{"formula": "hydroxylated α-cristobalite SiO2(101) (single silanols, 4.9 OH/nm²)", "case": "reaction O-H* + SiF4 → O-SiF3* + HF (first ligand exchange), 1.63 nm² cell", "xc": "r²SCAN+rVV10", "remark": "charges from the smooth valence density", "Bader charge on the reacting Si atom in the transition state [e]": 3.30, "Bader charge on the reacting F atom in the transition state [e]": -0.82}